* CaY$_{2}$Rh$_{9}$ in C2/m: r2SCAN length of lattice vector a 9.079 angstrom, cell length b 5.242 angstrom, c lattice constant 9.164 angstrom
* D024 TiPt$_{3}$, indium replacing titanium (In$_{\mathrm{Ti}}$) (site 1 of 2), on 1 of 8 sublattice sites: r2SCAN length of lattice vector a 5.563 angstrom, c lattice constant 9.084 angstrom, average distance from the dopant site to its 12 nearest neighbors 2.817 angstrom, ΔV/V (per-atom volumes) 0.933 %
* Bi2Te3-type In$_{2}$Te$_{3}$, calcium replacing indium (Ca$_{\mathrm{In}}$), on 1 of 14 sublattice sites: r²SCAN+rVV10 length of lattice vector a 4.296 angstrom, average distance from the dopant site to its 6 nearest neighbors 3.168 angstrom
* RuPt$_{12}$Pd$_{3}$ in P4/mmm, silver replacing platinum (Ag$_{\mathrm{Pt}}$) (site 4 of 5), on 1 of 24 sublattice sites: r2SCAN length of lattice vector a 3.919 angstrom, c lattice constant 15.76 angstrom, average distance from the dopant site to its 12 nearest neighbors 2.783 angstrom, ΔV/V (per-atom volumes) 0.309 %
* LaScGeO$_{5}$ in C2/c, yttrium replacing lanthanum (Y$_{\mathrm{La}}$), on 1 of 4 sublattice sites: HSE06 length of lattice vector a 6.856 angstrom, cell length b 9.222 angstrom, c lattice constant 7.275 angstrom, average distance from the dopant site to its 7 nearest neighbors 2.433 angstrom, ΔV/V (per-atom volumes) -1.600 %
* Ba$_{2}$Pt$_{4}$Ga$_{3}$Sb in C222, palladium replacing platinum (Pd$_{\mathrm{Pt}}$) (site 1 of 3), on 1 of 12 sublattice sites: r2SCAN length of lattice vector a 6.501 angstrom, cell length b 6.544 angstrom, c lattice constant 10.23 angstrom, average distance from the dopant site to its 4 nearest neighbors 2.614 angstrom, ΔV/V (per-atom volumes) 0.062 %
* SbAsS$_{3}$ in Pnma, mercury replacing antimony (Hg$_{\mathrm{Sb}}$), on 1 of 8 sublattice sites: r²SCAN+D3(BJ) (remark: doubtful: the cells may differ in a second way, such as a distortion that only some of them made, so their differences needn't come from the stated change) length of lattice vector a 11.39 angstrom, cell length b 3.728 angstrom, c lattice constant 11.17 angstrom, ΔV/V (per-atom volumes) 0.679 %
* MgZrN2 in I41/amd: r2SCAN length of lattice vector a 4.458 angstrom, c lattice constant 9.209 angstrom, mass density 5.211 g/cm^3, average distance from each atom to its closest neighbor 2.217 angstrom, minimum distance between any two atoms 2.212 angstrom
* Sr$_{2}$Al$_{3}$Sn in R$\bar{3}$m, silicon replacing aluminum (Si$_{\mathrm{Al}}$), on 1 of 12 sublattice sites: r2SCAN length of lattice vector a 5.780 angstrom, c lattice constant 15.24 angstrom, average distance from the dopant site to its 6 nearest neighbors 2.970 angstrom, ΔV/V (per-atom volumes) -0.679 %
* Pd$_{3}$Au$_{12}$In in P4/mmm: r2SCAN length of lattice vector a 4.092 angstrom, c lattice constant 16.43 angstrom
* stannite Cu$_{2}$ZnSnS$_{4}$, sodium replacing copper (Na$_{\mathrm{Cu}}$), on 1 of 8 sublattice sites: r2SCAN length of lattice vector a 5.432 angstrom, c lattice constant 11.03 angstrom, average distance from the dopant site to its 4 nearest neighbors 2.567 angstrom, ΔV/V (per-atom volumes) 2.622 %
* BeCu$_{2}$GeSe$_{4}$ in I$\bar{4}$2m: r2SCAN length of lattice vector a 5.383 angstrom, c lattice constant 11.21 angstrom